First-principles data

## TaMo4VC3 (P3m1)
DFT (PBEsol) results
heat of formation: -0.31 eV/atom

## Mg3MoN4 (Pmn2_1)
PET-OMAD-S (machine-learned potential) results
heat of formation: -0.90 eV/atom

## ZrNbRuN3 (P6_322)
DFT (LDA) results
heat of formation: -1.00 eV/atom

## ScNb2B6 (P6/mmm)
hybrid DFT (HSE06) results
heat of formation: -0.95 eV/atom

## molybdenum phosphide (P-6m2)
PET-OMAD-S (machine-learned potential) results
heat of formation: -0.76 eV/atom

## TiAg2 (Cmcm)
OFR2 results
remark: not the ground state; doubtful: it includes the strain energy of another functional's geometry
heat of formation: 0.01 eV/atom

## Y3Zr2TiN6 (C2/m)
DFT (PBEsol) results
heat of formation: -1.87 eV/atom

## LaAuAs (P6_3/mmc)
hybrid DFT (HSE06) results
heat of formation: -1.10 eV/atom

## Tl2AsBi (I-42d)
hybrid DFT (HSE06) results
heat of formation: 0.12 eV/atom

## InAlBAs3 (Pmn2_1)
r2SCAN+D3(BJ)-ATM results
heat of formation: -0.19 eV/atom

## Ir4NiPd3Si4 (I-42m)
DFT (LDA) results
remark: doubtful: it includes the strain energy of another functional's geometry
heat of formation: -0.44 eV/atom

## In2Ga3AsBi4 (R3m)
DFT (LDA) results
heat of formation: 0.02 eV/atom

## HfNb2TaC4 (Pmm2)
DFT (r2SCAN) results
heat of formation: -0.83 eV/atom

## ordered Ga0.5Al0.5P (P-4m2)
DFT (r2SCAN) results
heat of formation: -0.63 eV/atom

## ordered InAs0.25P0.75 (Pm-3m)
DFT (PBEsol) results
heat of formation: -0.03 eV/atom

## In4GaPSb4 (R3m)
DFT (PBEsol) results
heat of formation: -0.07 eV/atom

## BeZn5S3Te3 (P3m1)
DFT (LDA) results
remark: doubtful: it includes the strain energy of another functional's geometry
heat of formation: -0.57 eV/atom

## RbCa4P2As (P4/mmm)
AM05 results
heat of formation: -0.83 eV/atom

## Ru3CuAl2 (P3m1)
hybrid DFT (HSE06) results
remark: doubtful: it includes the strain energy of another functional's geometry
heat of formation: 0.01 eV/atom

## In4Al2P3Sb3 (P3m1)
r2SCAN+D3(BJ) results
heat of formation: -0.27 eV/atom

## Cr8Al3C (P422)
DFT (r2SCAN) results
heat of formation: 0.47 eV/atom

## Rh3Sn (Pm-3m)
MACE-MPA-0 (machine-learned potential) results
heat of formation: -0.28 eV/atom

## LaCoIrGe2 (I-4m2)
PET-OMat-S (machine-learned potential) results
heat of formation: -0.68 eV/atom

## Hf4ZnSnC2 (P-6m2)
SevenNet-l3i5 (machine-learned potential) results
heat of formation: -0.72 eV/atom